First-principles data

At the HSE level, Sc2Hf2O7 (C2221) shows a calculated least direct gap of 5.09 eV, a density of 7.11 g/cm³ and an energy above competing phases of 148 meV/atom. At the HSE level, Al2 F6 K1 O6 Rb1 Ta2 (Imm2) shows a calculated least direct gap of 5.93 eV. At the HSE level, Ba1 O4 Si1 Sr1 (P3) shows a calculated least direct gap of 6.03 eV. According to HSE, Cu1 Hg1 P1 S2 Si1 (C2/m) has a calculated least direct gap of 0.92 eV, a calculated band gap with spin-orbit coupling of 0.72 eV, a density of 3.98 g/cm³ and an energy above competing phases of 138 meV/atom. According to HSE, LaAsO4 (I41/a) has a calculated least direct gap of 6.26 eV. At the HSE level, Al1 Cl7 S1 (Pc) shows a calculated least direct gap of 4.06 eV. At the HSE level, O3 Si1 Sr1 (C2/c) shows a calculated least direct gap of 6.47 eV. At the HSE level, In2 Na1 O4 Rb1 (R-3m) shows a calculated least direct gap of 3.67 eV and a calculated band gap with spin-orbit coupling of 3.65 eV.